Task: estimate the DFT-PBEsol result for the (111) L12 Pt3Cr surface (4.5 Å thin film).
Answer: avg. NN distance r_NN 2.602 angstrom, slab thickness between the outermost nuclei 2.284 angstrom and shortest interatomic distance 2.602 angstrom

Q: What does DFT (r2SCAN) give for the (0001) Ni3PtCo3 surface [P63/m] (8.2 Å thin film)?
A: The avg. NN distance r_NN is 2.455 angstrom, the slab thickness between the outermost nuclei is 6.387 angstrom and the shortest interatomic distance is 2.430 angstrom.

Task: estimate the DFT-PBEsol result for a (110) thin film of NiFeTi4 (~8 Å thick, outermost Fe replaced by Cr).
Answer: avg. NN distance r_NN 2.461 angstrom, thickness between the outermost atoms 6.275 angstrom and shortest interatomic distance between a substituted site and the remainder of the film 2.465 angstrom

Task: estimate the DFT (r2SCAN) result for the (100) surface of AgIBr2 [C2/m] (14.7 Å film).
Answer: avg. NN distance r_NN 2.749 angstrom, slab thickness between the outermost nuclei 13.70 angstrom and shortest interatomic distance 2.711 angstrom

Task: estimate the DFT (r2SCAN) result for the (110) PdYGe2 surface [P21/m] (8.6 Å thin film).
Answer: avg. NN distance r_NN 2.560 angstrom, slab thickness between the outermost nuclei 7.392 angstrom and shortest interatomic distance 2.411 angstrom

Task: estimate the DFT (r2SCAN) result for the (100) surface of V5Ga3 [I-4m2] (3.6 Å film).
Answer: avg. NN distance r_NN 2.469 angstrom, slab thickness between the outermost nuclei 2.805 angstrom and shortest interatomic distance 2.339 angstrom

Q: What does hybrid DFT (HSE06) give for the (110) Al2SbBi surface [I-42d] (8.8 Å thin film)?
A: The avg. NN distance r_NN is 2.681 angstrom, the slab thickness between the outermost nuclei is 7.293 angstrom and the shortest interatomic distance is 2.654 angstrom.

Q: What does DFT-PBEsol give for a (110) thin film of InZnY2 (~8 Å thick, outermost In replaced by Ga)?
A: The avg. NN distance r_NN is 3.045 angstrom, the thickness between the outermost atoms is 4.987 angstrom and the shortest interatomic distance between a substituted site and the remainder of the film is 3.053 angstrom.

Task: estimate the DFT-PBEsol result for the (110) Ga3Co2V surface [P4/mmm] (7.9 Å thin film).
Answer: avg. NN distance r_NN 2.433 angstrom, slab thickness between the outermost nuclei 6.436 angstrom and shortest interatomic distance 2.373 angstrom

Task: estimate the hybrid DFT (HSE06) result for the (100) surface of CsAlTe2 [I4/mcm] (4.5 Å film).
Answer: avg. NN distance r_NN 2.887 angstrom, slab thickness between the outermost nuclei 2.651 angstrom and shortest interatomic distance 2.657 angstrom

Task: estimate the DFT-PBEsol result for a (0001) thin film of Nb5Ta2 (film thickness ~13 Å, {111}-oriented with respect to the parent cubic axes, Mo in place of the outermost Ta).
Answer: avg. NN distance r_NN 2.682 angstrom, thickness between the outermost atoms 11.41 angstrom and shortest interatomic distance between a substituted site and the remainder of the film 2.441 angstrom

Q: What does DFT (r2SCAN) give for the (11-20) Cu2NiSr surface [R3m] (4.1 Å thin film)?
A: The avg. NN distance r_NN is 2.447 angstrom, the slab thickness between the outermost nuclei is 2.147 angstrom and the shortest interatomic distance is 2.295 angstrom.

Q: What does DFT (r2SCAN) give for the (110) Al2AuSc3 surface [P4/mmm] (9.6 Å thin film)?
A: The avg. NN distance r_NN is 2.857 angstrom, the slab thickness between the outermost nuclei is 7.721 angstrom and the shortest interatomic distance is 2.772 angstrom.

Q: What does DFT-PBEsol give for the (11-20) NiPdPtFe surface [R3m] (4.0 Å thin film)?
A: The avg. NN distance r_NN is 2.480 angstrom, the slab thickness between the outermost nuclei is 2.652 angstrom and the shortest interatomic distance is 2.271 angstrom.

Task: estimate the DFT (r2SCAN) result for the (10-10) Ga2Au3Pd3 surface [P-62m] (12.2 Å thin film).
Answer: avg. NN distance r_NN 2.620 angstrom, slab thickness between the outermost nuclei 10.70 angstrom and shortest interatomic distance 2.498 angstrom

Task: estimate the DFT (r2SCAN) result for the (11-20) ordered Ba0.5Ca0.5As surface [P-6m2] (11.8 Å thin film).
Answer: avg. NN distance r_NN 2.818 angstrom and slab thickness between the outermost nuclei 9.676 angstrom